Calculated properties

We ran r²SCAN on Y4CoNi3Sn2 in Cm and found that its average bond length from Ni to its 9 closest atoms is 2.756 Å and its average bond length from Co to its 9 closest atoms is 2.744 Å.